First-principles data

Formula, Space group, System, Theory, Remark, Result
GeSiO3, "R-3, No. 148", "two-dimensional structure, 1-layer", HSE06@PBE, -, computed smallest direct gap 5.746 eV
delafossite AgInO2, R-3m, "(11-20) surface, 8.2 Å film", vdW-DF-cx, doubtful: it includes the strain energy of another functional's geometry, surface energy 1.17 J/m2